Compound; Method; Remark; Result
junction between AlAs0.75Sb0.25 and Al0.5625Ga0.4375As on AlAs(001); HSE06 + spin-orbit coupling; -; "conduction-band edge of Al0.5625Ga0.4375As above that of AlAs0.75Sb0.25 0.285 eV; valence-band edge of AlAs0.75Sb0.25 above that of Al0.5625Ga0.4375As 0.232 eV; theoretical bandgap of AlAs0.75Sb0.25 1.430 eV; theoretical bandgap of Al0.5625Ga0.4375As 1.948 eV"
junction between PbSnO3 and LaScO3 on LaScO3(001); a dielectric-dependent hybrid + spin-orbit coupling; this method failed a lab check: barrier for electrons; conduction-band edge of LaScO3 above that of PbSnO3 2.502 eV
junction between In0.3125Ga0.6875As and InAs0.6875P0.3125 on GaAs0.4375Sb0.5625(110); HSE06 + spin-orbit coupling; -; "conduction-band edge of InAs0.6875P0.3125 above that of In0.3125Ga0.6875As 0.124 eV; valence-band edge of In0.3125Ga0.6875As above that of InAs0.6875P0.3125 0.065 eV; theoretical bandgap of In0.3125Ga0.6875As 0.468 eV; theoretical bandgap of InAs0.6875P0.3125 0.656 eV"
In0.9375Ga0.0625As0.8125Sb0.1875/AlSb on GaAs0.0625Sb0.9375(001); HSE06 + spin-orbit coupling; -; "conduction-band edge of AlSb above that of In0.9375Ga0.0625As0.8125Sb0.1875 1.288 eV; valence-band edge of In0.9375Ga0.0625As0.8125Sb0.1875 above that of AlSb -0.028 eV; theoretical bandgap of In0.9375Ga0.0625As0.8125Sb0.1875 0.150 eV; theoretical bandgap of AlSb 1.410 eV"